Zr3TaCr8 (space group Cm), zirconium-site yttrium (next to 12 Cr, 3 Ta and 1 Zr), 1 of 9 replaced / DFT-HSE06 / density of states within about 0.4 eV of the Fermi level 0.456 states/eV per atom
Ti3SnO8 (space group Immm) / DFT-HSE06 / density 5.020 g/cm³ / mean distance to the nearest neighbour 1.955 Å / lattice constant a 6.020 Å / lattice constant b 6.546 Å / lattice constant c 6.552 Å / mean distance from Sn to its 6 nearest neighbours 2.044 Å
Pb7S5Se2 (space group C2/m), lead-site indium (site 1 of 4), 1 of 21 replaced / r2SCAN+rVV10+SOC (remark: doubtful: it includes the strain energy of another functional's geometry) / substitution energy 0.10 eV
PdSi3P4 (space group I-42m), neutral phosphorus vacancy, calculated in a cell of 32 atoms / DFT-PBEsol (remark: doubtful) / net spin moment of the cell 0.127 μB / largest spin moment on one atom 0.026 μB
(11-20) La2PdNiSb2 surface (space group P-6m2), film 6.7 angstroms in thickness / DFT-HSE06 (remark: doubtful: it includes the strain energy of another functional's geometry) / surface energy 1.12 J/m²
2H-BaNiO3 (space group P63/mmc), nickel-site iridium, 1 of 6 replaced / DFT-PBEsol (remark: doubtful) / theoretical widest gap near the Fermi level 0.255 eV
SnGe5 (space group Pmm2), germanium-site antimony (site 4 of 7), 1 of 20 replaced / DFT (LDA) (remark: doubtful: it includes the strain energy of another functional's geometry) / substitution energy 0.67 eV
HfTi4S4Se6 (space group P3m1), Sb substituting for Ti (site 2 of 4), 6.25% Sb / r2SCAN+D3(BJ) / density of states within about 0.4 eV of the Fermi level 0.283 states/eV per atom
Nb3Al2C (space group P4132), carbon-site boron, 1 of 4 replaced / DFT-r2SCAN / lattice constant a 7.120 Å / mean distance from the doped site to its 6 nearest neighbours 2.268 Å / change in volume per atom 1.054 %
MnFeSi2 (space group P4/mmm), neutral Si-on-Fe antisite, 32-atom cell / rSCAN (remark: doubtful: a missing or small moment may come from starting with too little spin, or none) / density of states within about 0.4 eV of the Fermi level 0.584 states/eV per atom
(100) Rb2RuCl4Br2 surface (space group I4/mmm), film 7.1 angstroms in thickness / DFT-PBEsol / surface energy 0.11 J/m²
Sr2ScRuO6 (space group R-3), F substituting for O, 1 in 18 / SOGGA (remark: not the ground state; doubtful: it includes the strain energy of another functional's geometry) / substitution energy -1.07 eV
BiF3 (space group Pnma), neutral fluorine vacancy (3-fold site), calculated in a cell of 32 atoms / DFT (LDA) / theoretical widest gap near the Fermi level 2.672 eV / theoretical gap between filled and empty levels 0.257 eV
Rh3Cu5 (space group Cmmm) / rMS-RPBEl (remark: doubtful) / magnetic moment 0.23 μB per atom
Pb2AuI7 (space group P-1) / PET-OMAD-S (machine-learned potential) / formation energy -0.55 eV per atom
Sn (space group P43212) / DFT-r2SCAN / median energy of the optical transitions 1.765 eV